Ag<sub>4</sub>CdDy [F-43m] / r2SCAN meta-GGA / mean atomic volume: 19.8 A^3/atom
LiMg<sub>2</sub>Zn [Fm-3m] / r2SCAN meta-GGA / mean atomic volume: 17.8 A^3/atom
polarite (BiPbPd<sub>2</sub>) / r2SCAN meta-GGA / mean atomic volume: 21.2 A^3/atom
B<sub>8</sub>BiO<sub>24</sub>Sb<sub>7</sub>Sr<sub>24</sub> [P-3m1] / r2SCANh / mean atomic volume: 21.1 A^3/atom
LaZrSb [I4/mmm] / r2SCAN meta-GGA / mean atomic volume: 28.3 A^3/atom
CeNi<sub>3</sub>Zn<sub>2</sub> [P6/mmm] / r2SCAN+rVV10 / mean atomic volume: 14.7 A^3/atom
AlVO4 [C2/m] / r2SCAN+U / mean atomic volume: 10.6 A^3/atom
Bi<sub>6</sub>MoO<sub>12</sub> [R-3] / r2SCAN meta-GGA / mean atomic volume: 15.4 A^3/atom
BHfN<sub>3</sub>Zr<sub>3</sub> [Pm-3m] / r2SCAN+rVV10 / mean atomic volume: 12.4 A^3/atom
CoSnY [Pnma] / r2SCAN meta-GGA / mean atomic volume: 21.1 A^3/atom
Ge<sub>4</sub>Sc<sub>2</sub>W<sub>3</sub> [Pnma] / r2SCAN meta-GGA / mean atomic volume: 16.4 A^3/atom
MoW [Cmmm] / r2SCAN meta-GGA / mean atomic volume: 15.8 A^3/atom
Sn<sub>3</sub>Y [Cmcm] / r2SCAN meta-GGA / mean atomic volume: 26.8 A^3/atom
GeSe<sub>2</sub> [P-3m1] / vdW-DF3-opt2 / mean atomic volume: 22.7 A^3/atom
Ag1 Cl1 O2 Sr2 [R-3m] / r2SCAN meta-GGA / mean atomic volume: 22.2 A^3/atom
CdHgMg<sub>2</sub>Se<sub>4</sub> [I-4] / r2SCAN+rVV10 / mean atomic volume: 27.3 A^3/atom